{"formula": "Li2TaOsO6", "sg": "R3", "xc": "MACE-MPA-0 (machine-learned potential)", "elastic constant C44 [GPa]": 89.55}
{"formula": "lithium silver rhodium oxide (LiAg3Rh2O6)", "sg": "C2/m", "case": "uniaxial [001] strain of +4.5%", "xc": "r2SCAN meta-GGA", "calculated band gap [eV]": 0.00}
{"formula": "indium gallium selenide (In2GaSe3)", "sg": "C2/m", "xc": "PBE+D3(BJ)", "electron band mass [mₑ]": 0.18}
{"formula": "FeWS3Se", "sg": "P3m1", "case": "at 1.5 GPa", "xc": "rev-vdW-DF2", "magnetic moment [μ_B/atom]": 0.28}
{"formula": "CuAu-I ordered InGaAs2", "sg": "P-4m2", "case": "-0.75% biaxial strain in the (001) plane", "xc": "vdW-DF-C09", "E_strained − E_unstrained [meV atom⁻¹]": 0.766, "average in-plane stress (σ_xx + σ_yy)/2 (tensile > 0) [GPa]": -0.638}
{"formula": "Mo2Si5C7", "sg": "R3m", "case": "ε_biax = +2% in the (0001) plane", "xc": "LAK", "electronic DOS in a window of about ±0.4 eV centered on the Fermi energy [states/eV per atom]": 0.245}
{"formula": "rutile HfO2", "case": "ε_biax = -1% in the (001) plane", "xc": "PET-MAD-S 1.6+D3(BJ) (machine-learned potential)", "E_strained − E_unstrained [meV atom⁻¹]": 2.963, "average in-plane stress (σ_xx + σ_yy)/2 (tensile > 0) [GPa]": -3.871}
{"formula": "GaAlO3", "sg": "R3m", "case": "-0.8% biaxial strain in the (11-20) plane", "xc": "GGA-PBEsol", "reciprocal of the direction-averaged inverse hole effective mass [mₑ]": 0.812, "E_strained − E_unstrained [meV atom⁻¹]": 1.431, "average in-plane stress (σ_xx + σ_yy)/2 (tensile > 0) [GPa]": -2.727}
{"formula": "SrCo3O4", "sg": "Pm-3m", "xc": "PET-OMat-S (machine-learned potential)", "lowest zone-centre optic mode frequency (negative when imaginary) [1/cm]": -173.6}
{"formula": "ordered Mg0.5Zn0.5F2", "sg": "I41/amd", "xc": "HSE06@PBE", "calculated min. direct gap [eV]": 6.602}
{"formula": "cadmium palladium oxide (CdPdO2)", "sg": "P4/mmm", "xc": "GGA-PBEsol", "remark": "without LO-TO splitting", "highest phonon wavenumber at q = 0 (without LO–TO splitting) [1/cm]": 605}
{"formula": "TaTiCo6", "sg": "P-6m2", "xc": "PET-OMat-S (machine-learned potential)", "lowest zone-centre optic mode frequency (negative when imaginary) [1/cm]": 100.0}
{"formula": "rock-salt RbF", "case": "ε_biax = -3% in the (110) plane", "measured": "unstrained RbF (halite type, Fm-3m): density = 3.86 g/cm³", "xc": "GGA-PBE", "mass density [g/cc]": 3.796, "mean nearest-neighbor separation [angstrom]": 2.785, "minimum first-shell distance around Rb [angstrom]": 2.785, "longest Rb bond length in the first coordination shell [angstrom]": 2.866, "strain perpendicular to the (110) plane [%]": 2.559}
{"formula": "ordered In0.75Ga0.25Se0.75S0.25", "case": "two-dimensional crystal, in-plane ε_xx = ε_yy = -0.75%", "xc": "r2SCAN meta-GGA", "remark": "doubtful", "electron affinity χ [eV]": 4.28}
{"formula": "GeScSb3S7", "sg": "P3m1", "case": "-1% uniaxial strain along [0001]", "xc": "rVV10", "E_strained − E_unstrained [meV atom⁻¹]": 0.365, "uniaxial stress (+ tensile, − compressive) [GPa]": -0.466}
{"formula": "ZrHfCN", "sg": "P3m1", "case": "uniaxial [1-100] strain of +1.2%", "xc": "optB88-vdW", "electronic DOS in a window of about ±0.2 eV centered on the Fermi energy [states/eV per atom]": 0.315, "average electron speed at the Fermi level [10⁵ m/s]": 5.110, "E_strained − E_unstrained [meV atom⁻¹]": 2.183, "uniaxial stress (+ tensile, − compressive) [GPa]": 4.792}
{"formula": "RuCuAl4 intermetallic", "sg": "Cmmm", "case": "(100)-plane biaxial strain: -1.5%, cell clamped out of plane", "xc": "r2SCAN meta-GGA", "mean nearest-neighbor separation [angstrom]": 2.559, "minimum first-shell distance around Al [angstrom]": 2.548, "longest Al bond length in the first coordination shell [angstrom]": 3.112}
{"formula": "Ti4LaCa2NaO12", "sg": "P-42m", "case": "(100)-plane biaxial strain: +1.6%, cell clamped out of plane", "xc": "GGA-PBE", "mean nearest-neighbor separation [angstrom]": 2.088, "minimum first-shell distance around La [angstrom]": 2.507, "longest La bond length in the first coordination shell [angstrom]": 2.764}
{"formula": "aluminum fluoride (AlF3)", "sg": "Pm-3m", "case": "ε_biax = -2% in the (001) plane", "xc": "r2SCAN+D3(BJ)", "electron band mass [mₑ]": 0.57}
{"formula": "NiCu2Al6 intermetallic", "sg": "P-3m1", "xc": "PET-OMat-S (machine-learned potential)", "lowest zone-centre optic mode frequency (negative when imaginary) [1/cm]": 85.83}
{"formula": "CoCu", "sg": "P3m1", "case": "+0.5% biaxial strain in the (0001) plane", "xc": "MEAM (force field)", "volume per atom [Å3/atom]": 11.6}
{"formula": "ordered In0.5Ga0.5Sb", "sg": "P3m1", "xc": "GGA-PBEsol", "unit cell dimension a [angstrom]": 4.456, "lattice parameter c [angstrom]": 14.70, "mass density [g/cc]": 5.625, "mean nearest-neighbor separation [angstrom]": 2.713, "minimum first-shell distance around Ga [angstrom]": 2.662, "longest Ga bond length in the first coordination shell [angstrom]": 2.700}
{"formula": "AlAgNCl", "sg": "R3m", "xc": "GGA-PBE", "calculated band gap [eV]": 0.00}
{"formula": "manganese ruthenium oxide (Mn2RuO4)", "sg": "Cmce", "xc": "PBE+U", "unit cell dimension a [angstrom]": 11.73, "b lattice parameter [angstrom]": 5.274, "lattice parameter c [angstrom]": 5.271}
{"formula": "ScInSe3", "sg": "Cm", "xc": "GGA-PBEsol", "volume per atom [Å3/atom]": 24.8}
{"formula": "MgZn3O4", "sg": "Pm", "case": "+1.5% biaxial strain in the (010) plane, other dimensions held", "xc": "PBEsol+D3", "reciprocal of the direction-averaged inverse hole effective mass [mₑ]": 0.624}
{"formula": "InB3As4", "sg": "P-43m", "xc": "PBE+D3", "volume per atom [Å3/atom]": 17.2}
{"formula": "LiGaF4", "sg": "R-3m", "xc": "GGA-PBE", "enthalpy of formation [eV/atom]": -2.53}
{"formula": "zinc-blende GaAs", "case": "[110]–[001] shear strain: +4.5%", "xc": "bond-order (force field)", "E_strained − E_unstrained [meV atom⁻¹]": 6.870, "σ_shear [GPa]": 2.152}
{"formula": "ordered Sc0.5In0.25Al0.25N", "sg": "P2/m", "xc": "MACE-MPA-0+D3(BJ) (machine-learned potential)", "volume per atom [Å3/atom]": 10.8}
{"formula": "BiIn2SbSe3Te3", "case": "two-dimensional crystal, in the unit cell of BiAs2SbSe3Te3", "xc": "r2SCAN meta-GGA", "remark": "doubtful", "work function Φ [eV]": 5.75}
{"formula": "barium zirconium tin oxide (Ba4Zr3SnO12)", "sg": "P4/mmm", "case": "ε_biax = -2% in the (001) plane", "xc": "rigid-ion Morse (force field)", "volume per atom [Å3/atom]": 14.2}